crystal & symmetry & system & functional & remark & result \\
\hline
Ca$_{2}$LaNbO$_{6}$ & Pc, #7 & $\mathrm{Cl_{O}}$ defect (site 6 of 6), 1 of 24 replaced & SevenNet-l3i5 (machine-learned potential) & - & substitution energy E$_{sub}$ 2.53 eV \\
GeHf$_{2}$N & P6$_{3}$/mmc, #194 & - & DFT (PBEsol) & - & incompressibility 182 GPa \\
Ru$_{2}$Ti$_{3}$ & P4/mmm, #123 & (101) slab, 6.0 Å thick layer & r2SCAN meta-GGA & - & E$_{vac}$ − E$_{F}$ 3.80 eV \\
Zr5NiSb3 & P63/mcm & Au substituting for Ni, 1 in 4 & DFT (PBEsol) & - & mean density of states in a window of roughly ±0.4 eV centred on E$_{F}$ 0.639 states/eV per atom \\
Ba$_{6}$PtS$_{5}$ & C2/m, #12 & - & r2SCAN meta-GGA & doubtful & effective mass of electrons 1.30 m₀ \\
CrF$_{4}$Ga & C2/c, #15 & - & DFT-LDA & - & highest spin moment of any atom 2.978 μB \\
N$_{2}$TiZr & I4$_{1}$/amd, #141 & $\mathrm{Zr_{Ti}}$ (q = 0) defect, cell size N$_{atoms}$ = 32 & r2SCAN meta-GGA & - & mean density of states in a window of roughly ±0.4 eV centred on E$_{F}$ 0.404 states/eV per atom \\
Ag$_{2}$BaY & P4/mmm, #123 & (110) slab, 10.6 Å thick layer & DFT (PBEsol) & - & mean density of states in a window of roughly ±0.2 eV centred on E$_{F}$ 0.954 states/eV per atom \\
LaMg$_{4}$Zn$_{8}$ & C2/m, #12 & $\mathrm{V_{Zn}}$ (q = 0) defect (site 2 of 4), cell size N$_{atoms}$ = 26 & DFT (PBEsol) & - & mean density of states in a window of roughly ±0.4 eV centred on E$_{F}$ 0.349 states/eV per atom \\
InSbSn$_{2}$Te$_{5}$ & P2$_{1}$, #4 & - & rev-vdW-DF2 & doubtful & effective mass of electrons 0.37 m₀ \\
Ba$_{2}$CuN$_{2}$ & I4/mmm, #139 & $\mathrm{K_{Ba}}$ defect, 1 of 10 replaced & HSE06 hybrid DFT & - & mean density of states in a window of roughly ±0.4 eV centred on E$_{F}$ 0.475 states/eV per atom \\
Mo5RuAgAl & Pmm2 & neutral O interstitial, 32-atom cell & DFT-LDA & - & mean density of states in a window of roughly ±0.4 eV centred on E$_{F}$ 0.588 states/eV per atom \\